First-principles data

Ti₄Sb₂S₁₁ (space group P3) by r²SCAN+rVV10 → formation energy -1.1 eV/atom